Calculations on an isolated slab with 6 metal-atom layers built from bulk ferroelectric Pca21 HfO2 in the (001) orientation (polar axis c, 1×2 cell, with 2 × (OH⁻ added on the positive face and H⁺ added on the negative face), doped with 1 Al for Hf and 1 F for O per 52 Å² cell, dopants in the outermost cation layer at the polarization's positive face) with r²SCAN+rVV10 (remark: not checked against measurements) yield an effective coordination number averaged over Al sites of 4.9, an average Al–ligand distance in the first coordination shell of 1.847 Å, an average atoms-in-molecules (AIM) charge on aluminum of 2.50 e, a mean number of cations bound to F of 2, an average F–ligand distance in the first coordination shell of 2.000 Å and an average atoms-in-molecules (AIM) charge on fluorine of -0.84 e. Calculations on a slab model of the tetragonal ZrO2 (101) surface (P42/nmc, free-standing, 6 cation layers) (indexed with a = 3.6 Å, b = 3.6 Å, c = 5.2 Å, no adsorbates, Al-doped in the first cation layer, 2 Al on Zr sites and 1 O vacancy per 45 Å² cell) with r²SCAN+rVV10 (remark: not checked against measurements) yield an effective coordination number averaged over Al sites of 4.35, an average Al–ligand distance in the first coordination shell of 1.825 Å, an average atoms-in-molecules (AIM) charge on aluminum of 2.48 e, a smallest aluminum–aluminum spacing of 2.81 Å, a distance from the O vacancy to the nearest Al atom of 2.59 Å and a mean change of the bond vectors well away from the dopants of 0.03 Å.